DFT results

Compound, Space group, System, Method, Remark, Formation energy [eV]
Ta5N6, P63/mcm, "neutral N vacancy, removed N referred to the pure element", PBEsol on rescaled r2SCAN geometries, "not checked against measurements; the real crystal is probably full of vacancies, unlike this ideal one", 2.83